TaW2ZrSeS7 [Pm, no. 6] was studied in DFT (LDA) (remark: doubtful: it includes the strain energy of another functional's geometry), where its alloy formation enthalpy from the Pmm2 parent compounds TaW2ZrS8 and TaW2ZrSe8 equals 2.437 meV/atom.